Task: estimate the HSE06 result for ordered Cd0.625Hg0.375S [No. 156] (P3m1 order with 12% unlike pairs).
Answer: threshold energy for strong absorption (10 per micrometer) 2.712 eV, reflectance at 589 nm 20.02 %, refractive index at 589 nm 2.587, optical extinction coefficient at a wavelength of 589 nm 0.267, refractive index at 193 nm 2.274 and optical extinction coefficient at a wavelength of 193 nm 1.123

Task: estimate the r2SCAN result for SnZnCdO4 [No. 10].
Answer: threshold energy for strong absorption (10 per micrometer) 3.183 eV, reflectance at 589 nm 15.01 %, refractive index at 589 nm 2.263, optical extinction coefficient at a wavelength of 589 nm 0.060, refractive index at 193 nm 2.215 and optical extinction coefficient at a wavelength of 193 nm 0.668